Calculated properties

Q: What does r2SCAN give for AlAu4La2Ge3 in P-4m2?
A: The interband contribution to ε2 at 0.5 eV is 56, the interband contribution to ε2 at 0.75 eV is 34, the interband contribution to ε2 at 1 eV is 24, the interband contribution to ε2 at 1.25 eV is 18, the interband contribution to ε2 at 1.5 eV is 16 and the interband contribution to ε2 at 2 eV is 20.

Task: estimate the r2SCAN result for Nb5Sr2O9 in P4/mmm.
Answer: interband contribution to ε2 at 3 eV 5.6 and interband contribution to ε2 at 5 eV 4.2